formula & system & theory & remark & result \\
\hline
pristine iridium (111) substrate & C atom (in C3H9AlN; bonded to 3 H and N; one of 3 alike) of reacted AlH3(NMe3) (split into C3H9AlN (on Ir) and 3 × H (on Ir)), coverage 0.98 per nm² & r²SCAN on r²SCAN+rVV10 geometries & other products may be lower; the hole is probably overscreened in this small cell; a charge-transfer final state, so the main line may lie higher & C Bader charge (core-hole state, incl. hole charge) -0.84 e; extra electrons in the adsorbate's Bader volumes with the core hole relative to the ground state (overestimate of charge transfer) 0.59 \\
Ru(0001) slab with an ordered (2×2) overlayer of O adatoms in threefold hcp positions (¼ monolayer) & C atom (bonded to H, O and C, and to Ru of the surface) of intact adsorbed benzaldehyde, coverage 0.99 per nm² & r²SCAN on r²SCAN+rVV10 geometries & a bond of the surface opens & ground-state QTAIM charge of C 0.62 e; C Bader charge (core-hole state, incl. hole charge) -0.53 e; extra electrons in the adsorbate's Bader volumes with the core hole relative to the ground state (overestimate of charge transfer) 0.88 \\
clean (10$\bar{1}$0)-oriented AlN surface & C atom (in C3H7O; bonded to 3 H and C; C-C 1.52 Å) of reacted iPrOH (split into C3H7O (on Al) and H (on N)), coverage 1.08 per nm² & r²SCAN on r²SCAN+rVV10 geometries & other products may be lower & ground-state QTAIM charge of C 0.02 e; C Bader charge (core-hole state, incl. hole charge) -1.08 e; extra electrons in the adsorbate's Bader volumes with the core hole relative to the ground state (overestimate of charge transfer) 0.10 \\
O/TiN(111) (1 ML in bulk-continuation N sites, 1/3 of the O present as OH) & C atom (in CH3O3S, which has no bond to the surface; bonded to 3 H and S) of reacted MeSO3H (split into CH3O3S (with no bond to the surface) and H (on O)), coverage 1.08 per nm² & r²SCAN on r²SCAN+rVV10 geometries & an idealized termination; other products may be lower; the hole is probably overscreened in this small cell; a charge-transfer final state, so the main line may lie higher & C Bader charge (core-hole state, incl. hole charge) -1.27 e; extra electrons in the adsorbate's Bader volumes with the core hole relative to the ground state (overestimate of charge transfer) 0.51 \\
Al$_2$O$_3$ (amorphous, 7.2 surface OH per nm²) & C atom (bonded to 3 H and N; one of 2 alike) of intact adsorbed SiMe3(NMe2), coverage 0.90 per nm² & r²SCAN on r²SCAN+rVV10 geometries & one small patch, and a learned potential made the glass; the surface is metastable, as it has a lower form & ground-state QTAIM charge of C 0.29 e; C Bader charge (core-hole state, incl. hole charge) -0.81 e; extra electrons in the adsorbate's Bader volumes with the core hole relative to the ground state (overestimate of charge transfer) 0.09 \\
α-cristobalite SiO2(101) with 4.9 single silanols per nm² & C atom (in C6H19N3Sb; bonded to 3 H and N; C-N 1.48 Å; one of 2 alike) of reacted Sb(NMe2)3 (turned into C6H19N3Sb (with H from the slab, on O)), coverage 0.61 per nm² & r²SCAN on r²SCAN+rVV10 geometries & other products may be lower; less sure, as electrons probably drifted into a level that the hole pulls down & C Bader charge (core-hole state, incl. hole charge) -0.77 e; extra electrons in the adsorbate's Bader volumes with the core hole relative to the ground state (overestimate of charge transfer) 0.06 \\
Mo(110) with half a monolayer of O adsorbed at three-fold hollows in a (2×1) pattern & C atom (bonded to 3 H and C; one of 2 alike) of intact adsorbed iPrOH, coverage 0.89 per nm² & r²SCAN on r²SCAN+rVV10 geometries & - & ground-state QTAIM charge of C -0.04 e \\
beta-Ga$_2$O$_3$ & C-N pair (C$_\text{O}$–N$_\text{O}$), charge +1, on the O site with 3 Ga at 1.84 to 1.94 Å, atom: C with 1 N at 1.30 Å and 2 Ga at 1.96 to 2.06 Å, part of the defect & r²SCAN & - & C Bader charge q (ground state) 0.02 e \\
bare W(110) & C atom (bonded to H, C and S, and to W of the surface; one of 2 alike) of intact adsorbed thiophene, coverage 0.88 per nm² & r²SCAN on r²SCAN+rVV10 geometries & at best metastable, as a reacted form is lower & ground-state QTAIM charge of C -0.39 e; C Bader charge (core-hole state, incl. hole charge) -1.18 e; extra electrons in the adsorbate's Bader volumes with the core hole relative to the ground state (overestimate of charge transfer) 0.85 \\
clean Si-Co-Si trilayer-terminated CoSi$_2$(111) & C atom (bonded to 2 H and 2 C) of intact adsorbed EtCOOH, coverage 0.91 per nm² & r²SCAN on r²SCAN+rVV10 geometries & at best metastable, as a reacted form is lower & ground-state QTAIM charge of C 0.11 e \\
gaseous bis(1-dimethylamino-2-methyl-2-propoxo)tin (Sn(dmamp)2) & C atom (bonded to O and 3 C; one of 2 alike), isolated molecule & r²SCAN on r²SCAN+rVV10 geometries & - & ground-state QTAIM charge of C 0.63 e; C Bader charge (core-hole state, incl. hole charge) -0.49 e; range (max − min) of C 1s shifts over like atoms in the initial-state approximation 0.10 eV \\
pristine rhodium (111) substrate & C atom (bonded to 2 H, and to 3 Rh of the surface) of intact adsorbed CH2, coverage 1.01 per nm² & r²SCAN on r²SCAN+rVV10 geometries & at best metastable, as a reacted form is lower & ground-state QTAIM charge of C -0.39 e; C Bader charge (core-hole state, incl. hole charge) -1.00 e; extra electrons in the adsorbate's Bader volumes with the core hole relative to the ground state (overestimate of charge transfer) 1.05 \\
bare NiAl(110) & C atom (in C3NiO3; bonded to O and Ni) of reacted Ni(CO)4 (split into C3NiO3 (on Al and Ni) and CO (on Ni)), coverage 1.08 per nm² & r²SCAN on r²SCAN+rVV10 geometries & other products may be lower & ground-state QTAIM charge of C 1.04 e; C Bader charge (core-hole state, incl. hole charge) 0.38 e; extra electrons in the adsorbate's Bader volumes with the core hole relative to the ground state (overestimate of charge transfer) 1.04 \\
TiN(111)/o-Hf$_{0.5}$Zr$_{0.5}$O$_2$/TiN(111) capacitor with 5.6 excess O atoms/nm² & added C atom (bonded to 3 Ti at 2.09 to 2.17 Å and 2 Zr at 2.17 to 2.82 Å; 1.4 Å outside the electrode's outer plane that the polarization points away from) at C on O's site (1.4 Å outside the electrode's outer plane that the polarization points away from) in a stack & r²SCAN & one small model of the interface; the oxide has a head-to-head domain wall & ground-state QTAIM charge of C -1.91 e \\
4H-SiC & B-C pair (B$_\text{C}$–C$_\text{i}$), 4H polytype, charge -1, on the C site with 4 Si at 1.89 Å, atom: C with 1 B at 1.45 Å and 3 Si at 1.78 to 1.93 Å, part of the defect & r²SCAN & - & C Bader charge q (ground state) -2.73 e \\
clean surface of InGaZnO$_4$ in the amorphous phase & C atom (bonded to O and Co; C-O 1.16 Å, C-Co 1.72 Å) of intact adsorbed dicobalt hexacarbonyl tert-butylacetylene, coverage 0.86 per nm² & r²SCAN on r²SCAN+rVV10 geometries & one small patch, and a learned potential made the glass; less sure, as electrons probably drifted into a level that the hole pulls down & C Bader charge (core-hole state, incl. hole charge) 0.39 e; extra electrons in the adsorbate's Bader volumes with the core hole relative to the ground state (overestimate of charge transfer) 0.11 \\
HfO$_2$ (amorphous, 6.7 surface OH per nm²) & C atom (bonded to 3 H and Si; one of 3 alike) of intact adsorbed SiHMe3, coverage 0.84 per nm² & r²SCAN on r²SCAN+rVV10 geometries & one small patch, and a learned potential made the glass & ground-state QTAIM charge of C -0.68 e; C Bader charge (core-hole state, incl. hole charge) -1.41 e; extra electrons in the adsorbate's Bader volumes with the core hole relative to the ground state (overestimate of charge transfer) 0.09; range (max − min) of C 1s shifts over like atoms in the initial-state approximation 0.42 eV \\
gaseous 2,2,6,6-tetramethyl-3,5-heptanedione (enol) (Hthd) & C atom (bonded to 4 C; C-C 1.51 to 1.54 Å), isolated molecule & r²SCAN on r²SCAN+rVV10 geometries & - & ground-state QTAIM charge of C 0.09 e; C Bader charge (core-hole state, incl. hole charge) -1.00 e \\
NH$_2$- and H-passivated Si(100)-2×1 (one of each per dimer, NH$_2$ lining one side of the row and H the other) & C atom (in C2H4O2; bonded to 3 H and C) of reacted acetic acid (inserted into a surface Si-Si bond), coverage 0.85 per nm² & r²SCAN on r²SCAN+rVV10 geometries & other products may be lower & ground-state QTAIM charge of C 0.12 e; C Bader charge (core-hole state, incl. hole charge) -1.06 e; extra electrons in the adsorbate's Bader volumes with the core hole relative to the ground state (overestimate of charge transfer) 0.22 \\
TiO$_2$(101) (anatase, clean surface) & C atom (bonded to 3 H and O) of intact adsorbed MeOH, coverage 0.86 per nm² & r²SCAN on r²SCAN+rVV10 geometries & - & ground-state QTAIM charge of C 0.40 e; C Bader charge (core-hole state, incl. hole charge) -0.61 e; extra electrons in the adsorbate's Bader volumes with the core hole relative to the ground state (overestimate of charge transfer) 0.11 \\
bare NiSi(010), in the setting Pnma, whose b is the shortest axis & C atom (in C2H5; bonded to 3 H and C) of reacted AlEt3 (split into C4H10Al (on Ni) and C2H5 (on Si)), coverage 0.89 per nm² & r²SCAN on r²SCAN+rVV10 geometries & the thin slab distorts; the surface is metastable, as it has a lower form; other products may be lower & ground-state QTAIM charge of C -0.03 e; C Bader charge (core-hole state, incl. hole charge) -1.13 e; extra electrons in the adsorbate's Bader volumes with the core hole relative to the ground state (overestimate of charge transfer) 0.43 \\
clean C54-TiSi$_2$(001) & C atom (bonded to 3 H and C) of intact adsorbed C2H6, coverage 0.64 per nm² & r²SCAN on r²SCAN+rVV10 geometries & the thin slab distorts; the surface is metastable, as it has a lower form & ground-state QTAIM charge of C 0.00 e; C Bader charge (core-hole state, incl. hole charge) -1.12 e; extra electrons in the adsorbate's Bader volumes with the core hole relative to the ground state (overestimate of charge transfer) 0.29 \\
(2×1)-reconstructed Si$_{0.5}$Ge$_{0.5}$(100) with each dimer atom capped by a single H & C atom (in C5H13AlO; bonded to 3 H and C; one of 2 alike) of reacted AlMe2(OiPr) (inserted into a surface Ge-Si bond), coverage 0.82 per nm² & r²SCAN on r²SCAN+rVV10 geometries & one random arrangement of the alloy; other products may be lower & ground-state QTAIM charge of C -0.02 e; C Bader charge (core-hole state, incl. hole charge) -1.12 e; extra electrons in the adsorbate's Bader volumes with the core hole relative to the ground state (overestimate of charge transfer) 0.12 \\
p(2×2) asymmetric-dimer reconstruction of clean Ge(100) & C atom (bonded to 3 H and O) of intact adsorbed MeOH, coverage 0.78 per nm² & r²SCAN on r²SCAN+rVV10 geometries & - & ground-state QTAIM charge of C 0.40 e \\